| formula | symmetry | system | theory | electron DOS effective mass (G0W0) [m₀] |
|---|---|---|---|---|
| strontium titanium oxide Sr2Ti3O8 | C2/m, No. 12 | start: r²SCAN, carriers: electrons | G0W0 from r2SCAN, with spin-orbit coupling where it matters, at 300 K | 1.66 |
| zirconium tin sulfide ZrSnS3 | Pnma, No. 62 | - | G0W0 from r2SCAN, with spin-orbit coupling where it matters, at 300 K | 1.90 |
| barium calcium zirconium oxide BaCaZr2O6 | Imm2, No. 44 | - | G0W0 from r2SCAN, with spin-orbit coupling where it matters, at 300 K | 1.01 |
| gallium(III) telluride | Imm2, No. 44 | start: r²SCAN, carriers: electrons | G0W0 from r2SCAN, with spin-orbit coupling where it matters, at 300 K | 0.61 |
| Ti3Sn7O20 | Cmmm | - | G0W0 from r2SCAN, with spin-orbit coupling where it matters, at 300 K | 1.89 |
| GaSbTe | Pnma | - | G0W0 from r2SCAN, with spin-orbit coupling where it matters, at 300 K | 0.49 |
| ordered Cd0.25Zn0.75O | P3m1, No. 156 | start: HSE06, carriers: electrons | G0W0 from HSE06, with spin-orbit coupling where it matters, at 300 K | 0.21 |
| Ag2HgSiTeS3 | Cm | - | G0W0 from r2SCAN, with spin-orbit coupling where it matters, at 300 K | 0.20 |